DFT results

r2SCAN meta-GGA predicts that the P_N defect in Sc₃N₂ (space group P3̄m1) (1 out of 14) has a DOS near EF (about ±0.4 eV) of 0.375 states/eV per atom.
r2SCAN-L predicts that Sr₂LaRh₄Sb₃ (space group P4̄m2) has a DOS near EF (about ±0.4 eV) of 0.652 states/eV per atom.
HSE06 hybrid DFT predicts that the Zr_La defect in Rb₂LaOsO₆ (space group Fm3̄m) (1 out of 4) has a DOS near EF (about ±0.4 eV) of 0.399 states/eV per atom.
r2SCAN+rVV10 gives Ti₂IrNiCu₂Al₂ (space group P4̄m2) a DOS near EF (about ±0.4 eV) of 0.535 states/eV per atom.
rMS-RPBEl gives a neutral V-on-Al antisite in V2AlN (space group R-3m) (28-atom cell) a DOS near EF (about ±0.4 eV) of 0.828 states/eV per atom.
GGA-PBEsol gives the V_Zn[0] defect in Mg₃ZnGa₄ (space group P1̄) (32 atoms per supercell) a DOS near EF (about ±0.4 eV) of 0.371 states/eV per atom.
r2SCAN+SOC gives the B_N defect (site 7 of 7) in HfZr₂Ti₄N₇ (space group R3m) (with 4.76% boron) a DOS near EF (about ±0.4 eV) of 0.361 states/eV per atom.
HSE06 hybrid DFT predicts that the V_Al[0] defect in HfPd₈Al₂ (space group Immm) (33 atoms per supercell) has a DOS near EF (about ±0.4 eV) of 0.256 states/eV per atom.
GGA-PBEsol gives the V_O[0] defect in BaScIrO₆ (space group P312) (27 atoms per supercell) (remark: doubtful) a DOS near EF (about ±0.4 eV) of 0.386 states/eV per atom, a spin polarization near the Fermi level of 51.22 %, a total magnetization of the cell of 4 μB and a max. atomic spin moment ms of 1.148 μB.
GGA-PBEsol predicts that the Co_Rh defect in SrRhAuGa₂ (space group Cmme) (1 out of 6) has a DOS near EF (about ±0.4 eV) of 0.427 states/eV per atom.
rev-vdW-DF2 predicts that SrCa₂YSe₄ (space group P2/m) has a DOS near EF (about ±0.4 eV) of 0.270 states/eV per atom.
HSE06 hybrid DFT predicts that the Sn_Ir defect in A15 V₃Ir (1 out of 8) has a DOS near EF (about ±0.4 eV) of 0.551 states/eV per atom.
r2SCAN+SOC gives the P_S defect (next to 3 Ta) in Ta₂Sn₃S₂Se₈ (space group P3m1) (1 out of 6) a DOS near EF (about ±0.4 eV) of 0.294 states/eV per atom.
DFT-LDA gives a neutral Ge vacancy (site 3 of 4) in CoNi3Ge4 (space group Pm) (32-atom cell) a DOS near EF (about ±0.4 eV) of 0.469 states/eV per atom.
GGA-PBEsol predicts that the Al_Ge defect (site 2 of 3) in LaPtGe₃ (space group P2/m) (with 8.33% aluminum) has a DOS near EF (about ±0.4 eV) of 0.361 states/eV per atom.
DFT-LDA gives A15 Nb₃Au a DOS near EF (about ±0.4 eV) of 1.179 states/eV per atom.
r2SCAN+rVV10 gives Pt₃Se₄ (space group R3̄m) a DOS near EF (about ±0.4 eV) of 0.318 states/eV per atom.
GGA-PBEsol gives the Bi_Sn defect in Rh₃Sn (space group I4/mmm) (1 out of 8) a DOS near EF (about ±0.4 eV) of 1.091 states/eV per atom.
SCAN+rVV10 predicts that NbWCl₈ (space group C2) has a DOS near EF (about ±0.4 eV) of 0.352 states/eV per atom.
DFT-LDA gives the S_N defect (site 1 of 3) in ZrNb₂N₃ (space group P6̄m2) (1 out of 24) a DOS near EF (about ±0.4 eV) of 0.315 states/eV per atom.
r2SCAN meta-GGA predicts that a neutral Al-on-La antisite (next to 4 Ag, 1 Al and 9 La) in La4AgAl (space group P4/mmm) (24-atom cell) has a DOS near EF (about ±0.4 eV) of 1.065 states/eV per atom.
optPBE-vdW gives MoCo₃Si₅ (space group I4̄m2) a DOS near EF (about ±0.4 eV) of 0.304 states/eV per atom.
GGA-PBEsol predicts that the Ta_Ti[0] defect (site 1 of 2) in Ti₄TaNb₃C₈ (space group C2/m) (48 atoms per supercell) has a DOS near EF (about ±0.4 eV) of 0.309 states/eV per atom.
r2SCAN meta-GGA predicts that the V_Au[0] defect (site 4 of 4) in Au₄In₃Sb₃ (space group P3m1) (30 atoms per supercell) has a DOS near EF (about ±0.4 eV) of 0.354 states/eV per atom.